Task: estimate the HSE12s+SOC result for a (101)-oriented tetragonal Cu4Ni2Y surface [I4/mmm] (11.3 Å slab).
Answer: E_vac − E_F 4.41 eV

Q: What does r²SCAN+D3(BJ)+SOC give for the (110) surface of K5AuCl4 [C2/m] (12.6 Å film) (remark: doubtful: it includes the strain energy of another functional's geometry)?
A: The γ_surf is 0.40 J m-2.